AlN, Mg$_{Al}$-Va$_{N}$, charge -1, spin 1/2, about Cs symmetry, nucleus: N with 3 Al at 1.85 Å and 1 Mg at 2.07 Å, 4.87 Å from the atom with the most spin / PBEsol on HSE06 geometries / isotropic part of the nitrogen-14 hyperfine tensor: 3.93 MHz / dipolar hyperfine coupling T of ¹⁴N (A∥ = A$_{iso}$ + 2T): 0.34 MHz / e²Qq/h (¹⁴N): -0.39 MHz / Voronoi atomic spin population ρ: 0.009 electrons
vacuum-separated Hf$_{0.5}$Zr$_{0.5}$O$_2$ (101) slab containing 6 cation planes and constructed from the tetragonal structure (space group P42/nmc), indexed on a 3.6 × 3.6 × 5.2 Å cell, Hf and Zr in alternate planes, with 2 H2O taken up on each face, doped with 2 La for Hf and 1 O vacancy per 45 Å² cell, dopants in the outermost cation layer at the face with the higher vacuum level before doping / r²SCAN on r²SCAN+rVV10 geometries (remark: not checked against measurements; includes a lasting rearrangement of the host) / solution energy E$_{sol}$ of La from hexagonal La$_2$O$_3$, with release of monoclinic HfO$_2$: -0.625 eV per La
zinc-blende InP (space group F-43m), Rh on In's site, net spin 1 μB at charge +1 and 2 μB at charge 0 / DD-r²SCAN (remark: the spin is unsure; such values missed their lab check) / Franck–Condon relaxation energy in charge state +1 after a vertical transition from charge state 0: 0.16 eV / Huang–Rhys factor in charge state +1, starting from the geometry of charge state 0: 10 / effective phonon energy ħΩ in charge state +1, along the +1/0 configuration coordinate: 14 meV / Franck–Condon relaxation energy in charge state 0 after a vertical transition from charge state +1: 0.18 eV / Huang–Rhys factor in charge state 0, starting from the geometry of charge state +1: 11 / effective phonon energy ħΩ in charge state 0, along the +1/0 configuration coordinate: 15 meV
HfAl$_3$ (space group I4/mmm, No. 139), isolated [001] nanowire with a diameter of 0.94 nm, made, D022, Al$_{27}$Hf$_9$ per repeat unit, i.e. 36 atoms / RPBE on rescaled r²SCAN geometries (remark: not checked against measurements; partly reconstructed from the ideal cut; a lower structure may have been missed) / E − E$_{bulk}$ per atom at 0 K: 0.753 eV per atom / excess energy normalized by the nominal surface area at 0 K: 1.62 J/m2